First-principles data

1. B-Ta$_2$O$_5$, Fe$_{Ta}$: r2SCAN with HSE06 band edges (remark: this method missed its lab check) maximum stable charge state 1 e, minimum stable charge q$_{min}$ -3 e
2. amorphous In-Ga-Zn-O (In:Ga:Zn = 1:1:2), In atom (bonded to 4 O; to 5 O without the defect; 3.94 Å from the defect) at interstitial H (charge -1; as H on metal; nearest metals Ga at 1.6 Å, In at 2.2 Å, Zn at 2.6 Å, Zn at 2.7 Å and Ga at 3.6 Å): r2SCAN (remark: not checked against measurements; a learned potential made the glass; usually not the lowest form at this charge; includes a lasting rearrangement of the glass; without the cell's charged background, about 0.2 eV higher per unit of positive charge; with the core hole its sign may differ) In 1s binding energy shift in the initial-state approximation, relative to the In mean in the pristine film 0.22 eV, initial-state In 1s core-level shift (CLS) from the same atom's binding energy in the pristine structure 0.06 eV
3. Al in Fm$\bar{3}$m, #225, (111) cleavage through a layer of substitutional Cu on Al sites, copper sheet concentration 3.63/nm², equivalent to 1 in every 4 primitive planar cells, neutral supercell, to be split at an interlayer distance of 2.30 Å, Cu in the still intact crystal: r2SCAN (remark: estimated from the stress that remains) length increase ΔL perpendicular to the sheet -0.08 angstrom
4. RhF6 adsorbed on Rh(111) precovered with 7.9 CO per nm², 1.01 nm² cell: optB88-vdW//rev-vdW-DF2 (remark: the same calculation in rev-vdW-DF2 missed its lab check on clean surfaces) energy of adsorption (negative = exothermic) -3.53 eV, adsorption energy difference from the bare surface (positive if weaker) 0.77 eV
5. InGaZnO$_4$ with an amorphous structure, O atom (bonded to 2 In and 2 Zn; 3.44 Å from the defect) at interstitial H (charge +1; as a hydroxyl; nearest metals Zn at 2.6 Å, In at 2.6 Å, Ga at 2.6 Å, In at 2.7 Å and Zn at 2.8 Å): r2SCAN (remark: such values missed their lab check; a learned potential made the glass; includes a lasting rearrangement of the glass; the sign means little, as η is near 1) ¹⁷O quadrupolar coupling constant C_Q -3.34 MHz, asymmetry parameter η of the electric field gradient tensor 0.91
6. clean β-Ga$_2$O$_3$(010), ordered monolayer of the thiol C10H5F17S (R-SH → RS* + H*, R = 1H,1H,2H,2H-perfluorodecyl, H* on a surface anion), molecules packed at 1.46 per nm², 1 to a cell: BEEF-vdW on rev-vdW-DF2 geometries (remark: this kind of calculation missed its lab check; such changes were mostly too negative) work function shift relative to the uncoated surface, from the vacuum potential step in the absence of band bending -0.91 eV
7. a free-standing (100) film of 6 cation layers cut from antipolar orthorhombic (Pbca) Hf0.5Zr0.5O2, indexed on a 10.0 × 5.2 × 5.1 Å cell, Hf and Zr in alternate planes, with 1 × (O replaced by 2 F) on each face per 27 Å² cell: PBEsol on r2SCAN+rVV10 geometries (remark: not checked against measurements; the bare film is only metastable) oxygen-to-fluorine substitution energy of the bare film per O replaced by 2 F (reactant HF, byproduct H$_2$O, negative if favorable) -2.374 eV
8. BN in F$\bar{4}$3m, #216, (H$_{i}$–H$_{i}$) defect complex, charge 0, C3v symmetry, local vibrational mode: the 3rd highest of 3, a bend or wag of H across its bond to B, 2-fold degenerate: r2SCAN deuterium isotope shift of the vibrational frequency in the harmonic approximation (both defect H atoms replaced by D) -493.6 1/cm, harmonic frequency ratio r = ω(H,H)/ω(D,D) for the doubly deuterated defect 1.360
9. La_Hf defect near the interface between amorphous HfO$_2$ and the amorphous SiO$_2$ beneath it, 0.4 Å into the amorphous SiO2 from interface 2, at a site bonded to 7 O, Fermi level at the VBM of amorphous HfO2, against double hcp La and hcp Hf: HISS (remark: one site in one model; a hybrid's energy for a metal is a doubtful reference; not checked against measurements) formation energy, charge state -1 3.73 eV
10. H_i near HfO$_2$/In-terminated InAs(001), 6.2 Å into the InAs from interface 1, the upper cation-terminated (001) face of InAs against HfO2, bonded to 1 As at charge +1, bonded to 1 In at charge -1: r2SCAN (remark: one site in one model; its depth differs with its charge; the same calculation in HSE06 missed its lab check) effective correlation energy U for defect charge q = 0 -0.57 eV
11. rutile SnO$_2$ in P4$_2$/mnm, #136, Au$_{Sn}$, energetically preferred configuration in each charge state: HSE06 (remark: the spin is unsure; the supercell may bias an open shell's anisotropy; not checked against measurements) minimum eigenvalue of the elastic dipole tensor P(q = -1), electron chemical potential at the VBM (positive for a defect that expands the host) 5.2 eV, elastic dipole tensor, middle principal component, q = -1, E$_F$ at VBM, positive if the defect expands the lattice 7.8 eV, largest eigenvalue of the defect force-dipole tensor at charge -1, with the Fermi level at the valence band edge (positive when the defect expands the lattice) 8.7 eV
12. MoO2(acac)2 adsorbed on Mo(110) precovered with 1.7 acac per nm², 1.75 nm² cell, acac: acetylacetonate: rev-vdW-DF2 (remark: this method missed its lab check on clean surfaces; the search may have missed a lower arrangement of the layer) energy of adsorption (negative = exothermic) -5.44 eV
13. C in Fd-3m, Mg on C's site next to O on C's site, charge 0, spin 1, about Cs symmetry: HSE06 (remark: such values missed their lab check; the ground state is unsure; not corrected for spin contamination) spin-spin dipolar zero-field splitting parameter D -3112 MHz, magnitude of the zero-field splitting parameter E (spin-spin contribution only) 253 MHz
14. amorphous SiO2 with 4.1 Si-CH3 per nm², O atom (bonded to C and Hf; one of 4 alike) of intact adsorbed Hf(OEt)4, coverage 0.34 per nm²: HSE06 ΔSCF on r2SCAN+rVV10 geometries (remark: not checked against measurements; one small patch, and a learned potential made the glass) core-level O 1s binding-energy shift (relative to O bonded to C and Hf in gaseous Hf(OEt)4, a mean over 4 such atoms) -0.92 eV
15. As-doped ZnO (P63mc, 2.78% of Zn sites substituted, 1.2×10²¹ cm⁻³), periodic array of neutral dopants, undoped r2SCAN lattice, site symmetry m, no SOC: r2SCAN (remark: the same calculation in HSE06 missed its lab check; another form is close in energy, and other methods may prefer it) Burstein–Moss shift ΔE$_{BM}$ (undoped host, rigid bands, same electron concentration) 1.353 eV, optical mass m$_{opt}$ of the unperturbed host bands filled to the same electron concentration 0.470 m₀, unscreened plasma energy E$_p$ for an equal density of conduction electrons in the frozen band structure of the undoped crystal 1.86 eV
16. bilayer MoSSe with the Se–Se interface (S–Mo–Se/Se–Mo–S) and AbA BcB stacking, under +2% biaxial strain, stacking listed bottom to top, anions in uppercase: HSE06 on r2SCAN+rVV10 geometries (remark: not checked against measurements) energy spacing between the highest and second-highest valence bands at K 47 meV, change in average atomic-site electrostatic potential from the bottom layer to the top layer -39.9 mV